- GaF3 + Al(N(CH3)2)3 → Ga(N(CH3)2)F2 + Al(N(CH3)2)2F (ligand exchange, gas phase): ωB97X-D3(BJ) Ga-N distance (new bond in the first product) 1.79 Å, Ga-N Mayer bond order (new bond in the first product) 1.23, Hirshfeld charge on the Ga in the first product 0.70 e, Al-F distance (new bond in the second product) 1.66 Å, Al-F Mayer bond order (new bond in the second product) 1.05, Hirshfeld charge on the Al in the second product 0.64 e